First-principles data

Formula	Space group	Functional	Remark	Bulk modulus [GPa]
CoPdSi2	Pmc21	PBEsol	-	189
Ga3BN3As	P3m1	MACE-MPA-0 (machine-learned potential)	doubtful: the cell is unstable against strain in DFT	80
InBPSb	R3m, no. 160	PBEsol	-	55
MgIrRhAl	F-43m, no. 216	HSE06	-	193
Zn2HgSe2Te	Cm	PBEsol	doubtful: it relaxed to a cell whose proportions differ from the given one's by over 8%	53
CaSn3Se4	Cmmm, no. 65	PBEsol	-	55
In2Al3As2Sb3	R3m, no. 160	SevenNet-0 (machine-learned potential)	-	47
CaV2Ga4	I4/mmm, no. 139	PET-OMAD-S (machine-learned potential)	-	105